First-principles data

At the transition-state theory on r2SCAN+rVV10 (no better than guessing on published processes) level, the initial uptake of dichlorobis(cyclopentadienyl)hafnium after the inhibitor acetic acid (100 Pa; a full layer wherever it stays) on pristine Cu(111) compared to a-SiO2 with a surface OH density of 4.1 per nm² (under 10 Pa of precursor) (remark: this method missed its lab check on sticking probabilities; first steps on ideal surfaces, not a film's selectivity; one patch of a glass that a learned potential made; the limits are for a further step that takes 1 s or no time; the reference surface relaxed to a lower form; the slab has a lower form; this approach missed its lab check on selectivity; uptake on Cu(111) is rough; uptake on SiO2 is rough) shows a lower limit of log10 of the uptake rate on Cu(111) over that on SiO2 (150 °C) of -3.3, a lower limit of log10 of the uptake rate on Cu(111) over that on SiO2 (250 °C) of -4.8, a upper limit of log10 of the uptake rate on Cu(111) over that on SiO2 (150 °C) of 12.1 and a upper limit of log10 of the uptake rate on Cu(111) over that on SiO2 (250 °C) of 10.2.